Simulation summary

DFT (PBEsol) run on rock-salt AlN co-doped with 16.7 at.% Be and 16.7 at.% Si (cation basis), fully relaxed, single Al32Be8Si8N48 SQS (remark: not checked against measurements) finished: lattice constant a = 3.984 Å